Simulation summary

## amorphous InGaZnO4 with 6.9 OH per nm², N atom (in C11H24N3Zr; bonded to 2 C and Zr, and to Ga of the surface) of reacted ZrCp(NMe2)3 (turned into C11H24N3Zr (with H from the slab, on Ga and O)), coverage 0.86 per nm²
r2SCAN+rVV10 results
remark: one small patch, and a learned potential made the glass; the surface is metastable, as it has a lower form; other products may be lower
N-C bond distance: 1.47 Å
N-Zr bond distance: 2.33 Å
bond length between adsorbate N and surface Ga: 2.03 Å
z − z(top heavy atom of the adsorbate-free surface): 1.3 Å

## substitutional nitrogen impurity (N_O) in amorphous In-Ga-Zn-O of composition In:Ga:Zn = 4:1:1, O site, defect-free cell: d(O–Ga) = 2.00 Å, d(O–Zn) = 2.07 Å, d(O–In) = 2.27, 2.30 Å
r²SCAN results
remark: a learned potential made the glass; not checked against measurements, and a related check on crystals missed; a single hole may be bound too weakly; one site in one model; includes a lasting rearrangement of the glass
(+1/0) thermodynamic transition level below the conduction band edge: -0.09 eV
(0/−1) thermodynamic transition level below the conduction band edge: 0.22 eV
(+1/0) thermodynamic transition level above the valence band edge: 1.42 eV
(0/−1) thermodynamic transition level above the valence band edge: 1.12 eV

## Al-terminated γ-TiAl(110) slab with an adsorbed bromine atom
detailed balance with unit sticking on optB88-vdW//rev-vdW-DF2 results
remark: the same calculation in rev-vdW-DF2 missed its lab check on binding energies
log10(k_des/s⁻¹) at 200 °C: -19.1
log10(k_des/s⁻¹) at 300 °C: -13.3
log10(k_des/s⁻¹) at 400 °C: -9.3

## beta-gallium sesquioxide, Ga monovacancy (V_Ga), Ga site in a shell of 4 O, mean radius 1.84 Å, charge states +2 and +1 with net moments of 3 μB and 2 μB respectively
r²SCAN results
remark: the same atoms are lower as another defect; the spin is unsure; one charge would lose its carrier to a band; such energies were too low in their lab check
vertical transition energy for radiative electron capture, initial charge state +2: 1.48 eV

## bare W(110) slab, reaction HfCp(NMe2)3 → Hf(C5H5)(NMe2)2* + NMe2* (HfCp(NMe2)3 = (cyclopentadienyl)tris(dimethylamido)hafnium) at a full inhibitor layer of trimethylamine (bound by NMe3 → C3H8N* + ½ H2; 3.4 per nm²), less one molecule per cell,, A = 1.48 nm² per cell
rev-vdW-DF2//r2SCAN+rVV10 results
remark: not checked against measurements; from a constrained structure, not a true saddle; the inhibitors move aside, over an unknown barrier
apparent activation energy relative to the separated reactants: 2.49 eV
E_TS − E_IS, with the adsorbed state as initial state (IS): 3.42 eV
inhibitor-induced shift in transition-state energy (inhibited minus uninhibited surface, each at its best site): 4.87 eV

## beta-trisilicon tetranitride, Ir dopant on a Si site (Ir_Si), net spin moment: 1 μB for charge -2, 0 μB for charge -3, metastable defect configuration for charge -2
DD-r2SCAN results
remark: the spin is unsure; a lower electronic state was found; such values missed their lab check
Franck–Condon shift d_FC in charge state -2, from the geometry of charge state -3: 1.56 eV
Franck–Condon shift d_FC in charge state -3, from the geometry of charge state -2: 1.02 eV

## amorphous InGaZnO_x (In/Ga/Zn molar ratio 1/2/1), hydroxyl's O at an O vacancy holding two H (charge +2)
LAK on r2SCAN geometries results
remark: such values missed their lab check; a learned potential made the glass; some sites include a lasting rearrangement of the glass
site-averaged magnitude of C_Q for ¹⁷O (4 sites): 6.15 MHz
¹⁷O NMR quadrupolar coupling magnitude abs(C_Q), lowest of 4 sites: 5.32 MHz
max abs(C_Q) of ¹⁷O over 4 sites: 7.13 MHz
1σ width of the distribution of oxygen-17 quadrupolar coupling (C_Q) magnitudes over 4 sites: 0.78 MHz

## amorphous TiO2 surface with an OH density of 4.1 nm⁻², RuO4 adsorbed, A = 1.46 nm² per cell
transition-state theory on r2SCAN+rVV10 results
remark: not checked against measurements; one patch of a glass that a learned potential made
molecular desorption activation energy from the local Arrhenius slope at 250 °C: 0.61 eV
lg(A/s⁻¹) for desorption of the undissociated molecule, T = 250 °C: 16.2
log10 of the molecular desorption rate constant in s⁻¹ at 150 °C: 8.9
log10 of the molecular desorption rate constant in s⁻¹ at 250 °C: 10.3
log10 of the molecular desorption rate constant in s⁻¹ at 350 °C: 11.2
log10 of the molecular desorption rate constant in s⁻¹ at 450 °C: 11.9

## B-substituted GaN in the layered hexagonal phase, kept flat, with B at 16.7% cation-site occupancy, in-plane cell vectors of the wurtzite phase's (0001) plane scaled by +2% biaxial strain, one special quasi-random Ga40B8N48 cell
r2SCAN+rVV10 results
mean net Bader charge of Ga: 1.69 e
mean net Bader charge of B: 2.26 e
mean net Bader charge of N: -1.78 e

## TiN(111) capped with a complete F layer in place of the next N layer, reaction F* + BuSH → SBu* + HF (BuSH = butanethiol), lateral cell area 0.93 nm², under 10 Pa of gas
transition-state theory on optB88-vdW//r2SCAN+rVV10 results
remark: r2SCAN+rVV10 missed its lab check on sticking probabilities
lg(r_net / s⁻¹) per site, competing pathways excluded, T = 150 °C: -16.4
lg(r_net / s⁻¹) per site, competing pathways excluded, T = 250 °C: -13.6
lg(r_net / s⁻¹) per site, competing pathways excluded, T = 350 °C: -11.6
lg(r_net / s⁻¹) per site, competing pathways excluded, T = 450 °C: -10.2

## the reaction Ir(EtCp)(cod)* → Ir(cyclo[CCH2CH2CHCHCH2CH2CH])(EtCp)* + H* on Ir(111) precovered with 5.6 NH per nm², 1.61 nm² cell, cod: 1,5-cyclooctadiene
harmonic transition-state theory on optB88-vdW//rev-vdW-DF2 results
remark: the same calculation in rev-vdW-DF2 missed its lab check on clean surfaces' barriers; the layer has a lower arrangement that the search missed; the layer rearranges into a higher form than its reference, and a lower one may exist; the search may have missed a lower arrangement of the layer; any barrier to entering the layer is left out; may be too fast, as any rise to the separated fragments isn't counted
log10 of the reactive sticking probability at 300 °C, assuming no blocking by the layer: -4.8

## phosphorus at the coincidence-lattice interface of iridium (111) with the tantalum-terminated (0001) face of WC-type TaN, areal solute density 1/1.02 nm⁻², commensurate 16:13 surface cells, θ = 13.9°, ε(TaN) = 2.7%, 2.7%
r²SCAN results
remark: this method missed its lab check; an idealized interface, with no sites tried inside the TaN; the host has moments that may be an artifact; the conductor would break within itself first
Rice-Wang strengthening energy per solute atom (positive = strengthening, negative = embrittling), solute remaining on the Ir surface: -2.34 eV
Δ(2γ_int), solute on the Ir fracture surface: -0.37 J m-2

## an isolated pair of neutral Ca and Hg atoms, lowest electronic state found
scalar-relativistic r2SCAN results
highest occupied molecular orbital energy at a separation of 2.2 Å: -3.01 eV
highest occupied molecular orbital energy at a separation of 2.4 Å: -2.85 eV
highest occupied molecular orbital energy at a separation of 2.6 Å: -3.38 eV
highest occupied molecular orbital energy at a separation of 2.8 Å: -3.46 eV
highest occupied molecular orbital energy at a separation of 3 Å: -3.54 eV
highest occupied molecular orbital energy at a separation of 3.25 Å: -3.62 eV

## gaseous Si(NH2)3(NHC6H5)
ωB97X-D3(BJ) results
electric dipole moment: 1.92 D

## amorphous oxide of In and Zn in the atomic ratio 2:1, O atom (bonded to 2 In and 2 Zn; 3.43 Å from the defect) at an O vacancy holding two H (charge +2; as one H on metal and a hydroxyl; the missing O was bonded to 2 In and 2 Zn; nearest metals In at 2.0 Å, Zn at 2.1 Å, In at 2.7 Å, Zn at 3.3 Å and Zn at 3.4 Å)
r²SCAN results
remark: such values missed their lab check; a learned potential made the glass
¹⁷O NMR quadrupolar coupling parameter C_Q: 2.86 MHz
quadrupole asymmetry parameter η: 0.83

## In/Gd co-substituted wurtzite AlN with cation-site fractions of 16.7% In and 16.7% Gd, 0 GPa, Al32In8Gd8N48 quasirandom supercell, single configuration
HSE results
v_L along c at constant D: 7.62 km/s

## (010)-oriented monoclinic HfO2 between two (001)-oriented TiN electrodes, N atom (bonded to 6 Ti at 2.10 to 2.12 Å; 4.2 Å into the electrode from the electrode's outer plane) in a stack
PBEsol ΔSCF on r2SCAN geometries results
remark: atoms' shifts narrowly missed their lab check; one small model of the interface; the stack has a lower, rebuilt form
XPS binding energy of N 1s with respect to the Fermi level, calibrated to a single experimental line: 397.27 eV
N 1s core-level shift (CLS) with respect to the mean line inside the electrode: 0.01 eV
nitrogen 1s binding energy shift excluding final-state screening, measured from the average line inside the electrode: 0.01 eV
core-hole screening contribution to the N 1s binding energy shift from the average line position inside the electrode: 0.00 eV

## Si–O bond cleavage in Si(OSiH3)(OH)2-OSiH3 (a cluster model of SiO2) by HF in aqueous solution, no further explicit waters, etchant at 1 mol/L, associative path
LC-ωPBE-D3(BJ)/SMD//B3LYP-D4 results
remark: this method missed its lab check
activation free energy at 25 °C (largest rise from the reactants or any earlier minimum): 101.9 kJ/mol
log10 of the per-bond transition state theory rate in s⁻¹ at 25 °C in 1 M etchant: -5.1

## C at the coincidence interface of Ir(111) with bcc Ta(110), one solute atom per 0.77 nm², matched at 6:5 surface cells, rotated by 19.5°, Ta strained by 0.8% and -1.3%
RPBE results
remark: the same calculation in r2SCAN missed its lab check; an idealized interface, with no sites tried inside the Ta; the conductor would break within itself first
Rice-Wang strengthening energy per solute atom (positive = strengthening, negative = embrittling), solute remaining on the Ir surface: 0.23 eV

## Sn adatom on free-standing 1L 1H-WSe2 with one V_W point defect
RPBE on r2SCAN+rVV10 geometries results
remark: not checked against measurements; a trap on the path costs more to leave; from below, a trap on the path costs more to leave; assumes that the spin changes freely; leaving the opening costs more
top-to-bottom penetration barrier (E_b) from the as-landed adsorbed state: 0.96 eV
crossing barrier from the lower face to the upper face, with the landed adatom as initial state: 0.94 eV

## free pair of neutral krypton and rubidium atoms, head-on impact, CM-frame energies, lowest electronic state obtained
scalar-relativistic PBE0 results
remark: not checked against measurements
closest-approach distance at 1 eV: 2.638 Å
closest-approach distance at 3 eV: 2.301 Å
closest-approach distance at 10 eV: 1.923 Å
closest-approach distance at 30 eV: 1.568 Å
closest-approach distance at 100 eV: 1.183 Å
closest-approach distance at 300 eV: 0.884 Å

## 180° (110) domain wall of tetragonal BaTiO3, -0.5% in-plane biaxial strain, polar axis out of plane
GGA-PBEsol results
remark: the same calculation in r2SCAN+rVV10 missed its lab check
δ_DW (2ξ of tanh profile): 3.2 Å

## electron-impact dissociative attachment of HfCl2I gas forming HfClI and Cl⁻
PBE0-D3(BJ)//ωB97X-D3(BJ) results
remark: not checked against measurements
thermodynamic threshold energy at 0 K: 1.72 eV

## Pt adatom defect on a suspended 1T-PtSe2 monolayer
dielectric-dependent range-separated hybrid r2SCAN results
remark: such values missed their lab check
(+1/0) thermodynamic transition level above the valence band edge: 0.67 eV
(+1/0) thermodynamic transition level below the conduction band edge: 1.80 eV
(+1/0) charge transition level relative to the vacuum level: -5.77 eV
(0/−1) thermodynamic transition level above the valence band edge: 2.05 eV
(0/−1) thermodynamic transition level below the conduction band edge: 0.42 eV
(0/-1) charge transition level relative to the vacuum level: -4.39 eV

## aluminium nitride in P63mc, IDB* inversion domain boundary on (10-10), at an electron carrier density n_e of 2×10^20 cm^-3
HSE06 on r2SCAN geometries results
remark: not checked against measurements; the cell has little or no gap
planar fault energy: 241 mJ/m²

## Rh/Rh(111), single adatom at a B-type step with alternating Rh and Si edge atoms
GGA-PBEsol results
remark: the added element's arrangement is assumed
nearest-neighbour distance to Si at the foot of the step: 2.25 Å
Bader charge at the foot of the step: -0.39 e
magnitude of the Hirshfeld spin moment at the step's foot: 0.00 μ_B

## Σ33 (225)[1-10] symmetric tilt grain boundary in rock-salt MgO
r²SCAN results
remark: not checked against measurements
work of separation from the relaxed surface energies of the pristine crystal: 4.27 J m-2
bulk W_sep on the GB planes: 6.86 J m-2

## surface reaction cyclo[C(C(CH3)2)CHCHC(CH3)CHCH](a) → cyclo[C(C(CH2)(CH3))CHCHC(CH3)CHCH](a) + H(a) on the Ru(10-11) facet
rev-vdW-DF2 results
remark: not checked against measurements
surface reaction energy ΔE, each adsorbate in its own cell: -0.65 eV

## gas-phase dissociation ZnMe2(thf) → ZnMe2 + THF, thf: tetrahydrofuran
r2SCAN-D4//ωB97X-D3(BJ) results
remark: not checked against measurements
bond dissociation energy D_0: 0.28 eV

## the reaction OOH* → O2* + H* on Cu(111)
harmonic transition-state theory on RPBE//rev-vdW-DF2 results
log10 of the rate constant of the forward reaction in s⁻¹ at 200 °C: 0.9
log10 of the rate constant of the forward reaction in s⁻¹ at 300 °C: 3.0
log10 of the rate constant of the forward reaction in s⁻¹ at 400 °C: 4.4
log10 k_b (s⁻¹ per site, unit coverages) at 300 °C: 7.3

## free-standing 2H-WSe2 monolayer with an adsorbed Cu atom
HSE results
remark: not checked against measurements
binding energy of the free neutral atom to the sheet (positive if bound): 0.57 eV

## the aqueous cleavage of the Si-C bond of Si(CH2SiH3)(OH)2-CH2SiH3 (a cluster model of SiC or SiCO) by HF, 3 further explicit waters, etchant at 1 mol/L, dissociative path
PBE0-D3(BJ)/SMD//B3LYP-D4 results
remark: this method missed its lab check
Gibbs free energy of the reactant complex relative to the separated reactants at 25 °C: 16.3 kJ/mol
Gibbs energy of the first transition state relative to the separated reactants (Si-C breaks and H transfer, 25 °C): 143.3 kJ/mol
Gibbs energy of the first intermediate relative to the separated reactants (with the bond broken and nothing in its place, 25 °C): 105.2 kJ/mol
ΔG(TS2, 2 H transfers) vs. separated reactants at 25 °C: 120.2 kJ/mol
Gibbs energy of the second reaction intermediate referenced to the infinitely separated reactants (after bond scission, with no group in its place, 25 °C): 120.3 kJ/mol
Gibbs energy ΔG of the post-reactive complex relative to the reactants at infinite separation (25 °C): -77.9 kJ/mol